{"formula": "Si0.5Ge0.5(100)-(2×1), with one Cl on each dimer atom", "case": "etch step (*Si)GeCl3 + Cl(g) → *Si• + GeCl4(g) (Cl• breaking the last Ge-Si back bond, from the Ge side; once the site has reacted with 2 Cl2), at a site where one Ge atom starts bonded to Cl at 2.17, Cl at 2.18, Cl at 2.19, Si at 2.53 Å, 1.22 nm² cell", "xc": "transition-state theory on HSE06-D3(BJ)//r²SCAN+rVV10 with a ωB97M-V cluster correction", "remark": "r2SCAN+rVV10 missed its lab check on barriers; a lower path may exist; includes the strain of a crowded layer; one random arrangement of the alloy; semilocal DFT tends to lower or remove radicals' barriers", "log10 of the rate constant of crossing the barrier in s⁻¹ (from the adsorbed state, 25 °C)": 3.0, "log10 of the rate constant of crossing the barrier in s⁻¹ (from the adsorbed state, 250 °C)": 7.0}
{"formula": "amorphous SiO2 with an areal OH density of 4.1 groups/nm²", "case": "reaction O-Si(OMe)3* + H2O → O-Si(OH)(OMe)2* + MeOH (co-reactant's ligand exchange; following O-H* + Si(OMe)4 → O-Si(OMe)3* + MeOH; the grafted Si is bonded to one O of the surface), lateral cell area of 1.45 nm²", "xc": "transition-state theory on rev-vdW-DF2//r²SCAN+rVV10", "remark": "r2SCAN+rVV10 missed its lab check on barriers; a higher saddle may lie on the way; one patch of a glass that a learned potential made", "log10 of the rate constant of crossing the barrier in s⁻¹ (from the adsorbed state, 300 °C)": 3.0, "log10 of the rate constant of crossing the barrier in s⁻¹ (from the adsorbed state, 400 °C)": 4.1}
{"formula": "α-Al2O3(0001) hydroxylated to 15.3 bridging OH/nm²", "case": "reaction O-H* + (O)2InMe* → (O)3In* + CH4 (later ligand exchange; following O-H* + InMe3 → O-InMe2* + CH4 and then O-H* + O-InMe2* → (O)2InMe* + CH4; the grafted In is bonded to two O and one OH of the surface), lateral cell size 1.37 nm²", "xc": "transition-state theory on rev-vdW-DF2//r²SCAN+rVV10", "remark": "r2SCAN+rVV10 missed its lab check on barriers", "log10 of the rate constant of crossing the barrier in s⁻¹ (from the start of the path, 100 °C)": -13.1, "log10 of the rate constant of crossing the barrier in s⁻¹ (from the start of the path, 200 °C)": -7.7, "log10 of the rate constant of crossing the barrier in s⁻¹ (from the start of the path, 300 °C)": -4.1, "log10 of the rate constant of crossing the barrier in s⁻¹ (from the start of the path, 400 °C)": -1.7}
{"formula": "fluorinated wurtzite ZnO(10-10) with 11.9 F/nm²", "case": "ligand transfer F* + B(NMe2)3 → NMe2* + BF(NMe2)2, which hands NMe2 to a top Zn atom (originally bonded to 4 F and 1 O), A = 1.34 nm² per surface cell", "xc": "transition-state theory on HSE06-D3(BJ)//r²SCAN+rVV10", "remark": "r2SCAN+rVV10 missed its lab check on barriers; a structure isn't fully relaxed; its electronic state is in doubt; other bonds change too; the path was followed in a higher electronic state; the surface is metastable, as it has a lower form", "log10 of the rate constant of crossing the barrier in s⁻¹ (from the adsorbed state, 150 °C)": 0.6, "log10 of the rate constant of crossing the barrier in s⁻¹ (from the adsorbed state, 250 °C)": 2.8, "log10 of the rate constant of crossing the barrier in s⁻¹ (from the adsorbed state, 350 °C)": 4.2}
{"formula": "NH2/NH-terminated β-Si3N4(0001) (6.0 and 6.0 nm⁻², respectively)", "case": "reaction N-H* + Zr(MeCp)2Me(OMe) → N-Zr(MeCp)2(OMe)* + CH4 (first ligand exchange), lateral cell size 1.50 nm²", "xc": "transition-state theory on rev-vdW-DF2//r²SCAN+rVV10", "remark": "r2SCAN+rVV10 missed its lab check on barriers", "log10 of the rate constant of crossing the barrier in s⁻¹ (from the adsorbed state, 100 °C)": -7.8, "log10 of the rate constant of crossing the barrier in s⁻¹ (from the adsorbed state, 200 °C)": -3.5, "log10 of the rate constant of crossing the barrier in s⁻¹ (from the adsorbed state, 300 °C)": -0.8, "log10 of the rate constant of crossing the barrier in s⁻¹ (from the adsorbed state, 400 °C)": 1.2}
{"formula": "otherwise clean Ge(001)-2×1", "case": "reaction Si2H5* → SiH2* + SiH3* (decomposition of an adsorbed fragment; the group's SiH3 moves to a surface Ge atom that is bonded to its site, and its Si atom bonds to a surface Ge atom that is bonded to its site) at neighbouring atoms of two dimers in one row (Ge-Si2H5 and Ge-H), 2.56 nm² cell", "xc": "transition-state theory on RPBE//r²SCAN+rVV10", "remark": "r2SCAN+rVV10 missed its lab check on barriers; a state with two lone dangling bonds may have a lower, spin-polarized form", "log10 of the rate constant of crossing the barrier in s⁻¹ (300 °C)": 7.3, "log10 of the rate constant of crossing the barrier in s⁻¹ (400 °C)": 8.1, "log10 of the rate constant of crossing the barrier in s⁻¹ (500 °C)": 8.8}
{"formula": "clean Ge(001)-2×1", "case": "reaction AsH3(g) → AsH2* + H* (dissociative adsorption; AsH2 goes to the Ge atom and H to the P atom) at the two atoms of one dimer (bare Ge and bare P), 2.56 nm² cell", "xc": "transition-state theory on r²SCAN+rVV10", "remark": "this method missed its lab check on barriers; the adsorbed state is at another site", "log10 of the rate constant of crossing the barrier in s⁻¹ (from the adsorbed state, 300 °C)": 5.6, "log10 of the rate constant of crossing the barrier in s⁻¹ (from the adsorbed state, 400 °C)": 6.7, "log10 of the rate constant of crossing the barrier in s⁻¹ (from the adsorbed state, 500 °C)": 7.5}
{"formula": "otherwise Cl-covered Ge(001)-2×1", "case": "reaction Br* + H* → HBr(g) (recombinative desorption) at the two atoms of one dimer (Ge-Br and Sn-H), 2.56 nm² cell", "xc": "transition-state theory on rev-vdW-DF2//r²SCAN+rVV10", "remark": "r2SCAN+rVV10 missed its lab check on barriers; the products lie above the transition state", "log10 of the rate constant of crossing the barrier in s⁻¹ (300 °C)": 4.5, "log10 of the rate constant of crossing the barrier in s⁻¹ (400 °C)": 5.8, "log10 of the rate constant of crossing the barrier in s⁻¹ (500 °C)": 6.8}
{"formula": "H-covered GaP(001)-2×2", "case": "reaction Mg(C5H5)2(g) + H* → MgC5H5* + C5H6(g) (exchange with a surface group; the molecule's C atom bonds to the surface group's H atom, and the rest of the molecule stays on the surface) at a surface P atom, one H on each dimer, 1.18 nm² cell", "xc": "transition-state theory on rev-vdW-DF2//r²SCAN+rVV10", "remark": "not checked against measurements; the products lie above the transition state", "log10 of the rate constant of crossing the barrier in s⁻¹ (from the adsorbed state, 400 °C)": 8.7, "log10 of the rate constant of crossing the barrier in s⁻¹ (from the adsorbed state, 550 °C)": 9.5, "log10 of the rate constant of crossing the barrier in s⁻¹ (from the adsorbed state, 700 °C)": 10.0}